DFT results

Within PBEsol, the (010) surface plane of CdSb₂Sr₂ in Cmc2₁ (d_slab = 8.8 Å) is found to have an ionization potential of 3.01 eV. V_Pt (q = 0) in PtRh₃ in Pm-3m (32-atom supercell) was studied in HSE06, where its density of states within about 0.4 eV of the Fermi level equals 1.024 states/eV per atom. Within HISS, Pb₆Se₅Te in C2/m (remark: doubtful) is found to have an electron effective mass of 0.15 m_e. Within HISS, scandium monogermanide in I4₁/amd is found to have a calculated band gap of 0.00 eV. Within HSE06, the (110) surface plane of O₇Sc₂Zr₂ in C2/m (d_slab = 15.8 Å) (remark: doubtful: the reference from which the result counts may be unsound) is found to have a surface energy of 0.69 J/m2. A neutral Ba vacancy in BaAu2Ga2 in P4/nmm (40-atom cell) was studied in HSE06, where its density of states within about 0.4 eV of the Fermi level equals 0.454 states/eV per atom. The (100) surface of ThAsS in P4/nmm (7.9 Å film) was studied in HSEsol (remark: doubtful: this k-mesh is coarse for a metal), where its electron affinity equals 3.92 eV. Hg_Na in As₃Be₄Na in P4/mmm (1-in-8 replacement) was studied in LDA (remark: doubtful: it includes the strain energy of another functional's geometry), where its substitution energy equals 1.92 eV. NiP₂Y in I-4m2 was studied in MACE-MPA-0 (machine-learned potential), where its bulk modulus equals 115 GPa. Within PBEsol, a (100) film of Au₃Pd₈ (parent-cubic {510} orientation, with a thickness of about 8 Å) is found to have a lattice constant a of 3.922 Å, a lattice constant b of 10.03 Å, a mean distance to the nearest neighbour of 2.712 Å and a height between the outermost atoms of 7.794 Å. Within PBEsol+DMFT, a sheet of BrFeO₃Sr₂ in P4/nmm (1 layer thick) is found to have a largest lasting moment of a d shell in the paramagnet of 4.652 μB and a largest instantaneous moment of a d shell of 4.684 μB. Within PET-MAD-S 1.6 (machine-learned potential), Cd₂LaMg₂Sr₃ in I4mm is found to have a bulk modulus of 25 GPa. Mo_V in CN₂Ti₂V in I4/mmm (1-in-5 replacement) was studied in HSE06, where its substitution energy equals 1.45 eV. Within SG4, Pt12AuSb3 in P4/mmm is found to have a density of states within about 0.4 eV of the Fermi level of 0.580 states/eV per atom. The (11-20) surface of TiTaC in P3m1 (6.1 Å film) was studied in r2SCAN, where its mean distance to the nearest neighbour equals 2.071 Å, its distance between the film's outermost nuclei equals 4.522 Å and its shortest distance between two atoms equals 2.021 Å. CaN₆Zr₅ in C2/m was studied in HSE06, where its calculated band gap equals 0.00 eV. Vac_Hf (q = 0) in Co₄HfV in F-43m (24-atom supercell) was studied in MS-PBEl, where its density of states within about 0.4 eV of the Fermi level equals 1.016 states/eV per atom, its spin polarisation near the Fermi level equals -5.40 % and its largest spin moment on one atom equals 1.469 μB. The (0001) surface of NiSnO3 in R-3 (9.2 Å film) was studied in SOGGA, where its largest spin moment on one atom equals 1.541 μB. Within r2SCAN, a neutral Ir vacancy in RuIrCu2Al8 in P422 (48-atom cell) is found to have a density of states within about 0.4 eV of the Fermi level of 0.381 states/eV per atom. Within PBEsol, O₈Pb₃SrTi₂ in Amm2 (remark: doubtful) is found to have an electron effective mass of 0.64 m_e. Within PBEsol, V_Cu (q = 0) (site 1 of 2) in AuCu₆Ga in P-6m2 (pure-element reservoirs, 24-atom supercell) is found to have a formation energy of 0.97 eV. Within r2SCAN+D3(BJ), ordered AuAl₀.₅Ga₀.₅GeSe₄ in C2 (remark: doubtful: it includes the strain energy of another functional's geometry) is found to have an energy of mixing from AuGaGeSe4 and AuAlGeSe4 in the I-4 structure of 0.173 meV/atom. Within r2SCAN, V_H (q = 0) (site 7 of 11) in FH₁₁Sc₄ in Cm (pure-element reservoirs, 32-atom supercell) (remark: doubtful: a label or description may not fit the structure that was computed) is found to have a formation energy of 0.31 eV. Within PBEsol, the (110) surface plane of CrTa₃W₄ in P4/mmm (d_slab = 8.9 Å) is found to have a work function of 4.80 eV.